Calculated properties

When TaZnB₄ [Pmmm] is calculated with PBEsol, the Fermi-level density of states is 0.182 states/eV per atom. We ran r2SCAN on NiS [Fm3̄m] (-1% (001) biaxial strain) and found that its Fermi-level density of states is 0.601 states/eV per atom, its Fermi velocity averaged over the Fermi surface is 7.296 10⁵ m/s, its strain energy Es is 2.974 meV/atom and its average of the two in-plane principal stresses (tension taken as positive) is -3.384 GPa. We ran r2SCAN on KLaRuO₄ [I4mm] (ε_biax = +4.5% in the (001) plane, all other strains zero) and found that its Fermi-level density of states is 0.811 states/eV per atom, its strain energy Es is 54.69 meV/atom and its average of the two in-plane principal stresses (tension taken as positive) is 12.15 GPa. When BaSrRu₂O₆ [Amm2] is calculated with PW91 (remark: doubtful), the Fermi-level density of states is 0.634 states/eV per atom, the spin polarisation in the vicinity of the Fermi level is -6.98 % and the maximum local spin moment is 0.139 μ_B. We ran PBE on AuSbS2 [C2/m] (at 1.5 GPa) and found that its Fermi-level density of states is 0.232 states/eV per atom and its Fermi velocity averaged over the Fermi surface is 7.951 10⁵ m/s. We ran LDA (VWN) on Zr₃N [R3̄c] and found that its Fermi-level density of states is 0.836 states/eV per atom. When GaSbP2 [P-4m2] (at 1.5 GPa) is calculated with PBEsol+D3, the Fermi-level density of states is 0.469 states/eV per atom and the Fermi velocity averaged over the Fermi surface is 5.725 10⁵ m/s. When TiS₂ [P6₃/mmc] (P = 4 GPa) is calculated with GFN1-xTB (tight binding), the Fermi-level density of states is 0.427 states/eV per atom. When CoIr₃Sn₄ [R3] is calculated with r2SCAN, the Fermi-level density of states is 0.184 states/eV per atom. When A15 Mo₃Si [Pm3̄n] is calculated with PBE (remark: doubtful), the Fermi-level density of states is 0.514 states/eV per atom. When PbSiGe₂ [P3m1] is calculated with PBEsol, the Fermi-level density of states is 0.148 states/eV per atom and the Fermi velocity averaged over the Fermi surface is 3.883 10⁵ m/s. We ran PBEsol on GeSnC [P3m1] and found that its Fermi-level density of states is 0.348 states/eV per atom. We ran LDA on TiTa [Cmmm] and found that its Fermi-level density of states is 1.866 states/eV per atom and its Fermi velocity averaged over the Fermi surface is 3.447 10⁵ m/s. We ran PBEsol on NbMoSe₃S [P3m1] (+1.5% (0001) biaxial strain) and found that its Fermi-level density of states is 0.513 states/eV per atom. We ran PBEsol on TaN [P-62m] and found that its Fermi-level density of states is 0.092 states/eV per atom. When ordered W₀.₅Mo₀.₅O₂ [Cmmm] (under uniaxial strain of +1.5% in the [010] direction) is calculated with PBE, the Fermi-level density of states is 0.292 states/eV per atom, the strain energy Es is 4.503 meV/atom and the uniaxial tensile stress (negative in compression) is 8.593 GPa. We ran PBE on Ti4GaAl3 [Pmmm] and found that its Fermi-level density of states is 0.874 states/eV per atom, its GH is 69.82 GPa and its Young's modulus (Voigt–Reuss–Hill average) is 174.2 GPa. We ran r2SCAN on WReTe4 [P-6m2] (at 3 GPa) (remark: doubtful: the k-mesh, or the interpolation on it, may be too coarse) and found that its Fermi-level density of states is 0.640 states/eV per atom. When GeInGaSe₄ [I4̄m2] is calculated with PBE, the Fermi-level density of states is 0.339 states/eV per atom. We ran PBEsol on GdCu5 [P6/mmm] (+1% biaxial strain in the (0001) plane) and found that its Fermi-level density of states is 0.643 states/eV per atom, its spin polarisation in the vicinity of the Fermi level is 7.65 % and its average of the two in-plane principal stresses (tension taken as positive) is 1.669 GPa. When TiZrGe [Cmcm] is calculated with r2SCAN+SOC, the Fermi-level density of states is 1.151 states/eV per atom. We ran r2SCAN on ZrPbS [P4/nmm] (remark: doubtful) and found that its Fermi-level density of states is 0.307 states/eV per atom. We ran PBE on ZnFeO₂ [P4/mmm] and found that its Fermi-level density of states is 0.607 states/eV per atom, its Fermi velocity averaged over the Fermi surface is 2.118 10⁵ m/s, its spin polarisation in the vicinity of the Fermi level is -96.54 % and its maximum local spin moment is 3.570 μ_B. We ran PBE on BaGe [Cmcm] (-2% uniaxial strain along [001]) and found that its Fermi-level density of states is 0.377 states/eV per atom and its uniaxial tensile stress (negative in compression) is -0.964 GPa.